First-principles data

Formula, System, Functional, Remark, Result
wurtzite aluminum nitride, "substitutional oxygen on the nitrogen site adjacent to substitutional silicon on the aluminum site, most stable geometry for each charge state", hybrid DFT (HSE06), the pair may not be bound; its two charges lie on unlike sites or axes; not checked against measurements, "(2+/0) charge transition level above the VBM 3.81 eV; dε(+2/0)/dP, referenced to the VBM 16 meV/GPa; d[EC − ε(+2/0)]/dP 28 meV/GPa"
β-silicon carbide, "substitutional boron on the silicon site adjacent to substitutional boron on the silicon site, most stable geometry for each charge state", hybrid DFT (HSE06), the pair may not be bound; not checked against measurements, "(−/2−) charge transition level above the VBM 1.19 eV; dε(-1/-2)/dP, referenced to the VBM -11 meV/GPa; d[EC − ε(-1/-2)]/dP 8 meV/GPa"